DFT results

otherwise uncovered (10-10) surface of Al0.25Ga0.75N, reaction Mg(C5H5)2(g) + NH2* → NH(MgC5H5)* + C5H6(g) (exchange with a surface group; the two bonds swap partners) at a surface Ga atom, neighbouring N atom carrying H, lateral cell area 1.29 nm² / RPBE//r²SCAN+rVV10 (remark: not checked against measurements; a higher saddle may lie on the way; one random arrangement of the alloy; the saddle covers only a later part of the step) / overall reaction barrier, maximum energy rise from any state to a subsequent state, including product desorption 1.59 eV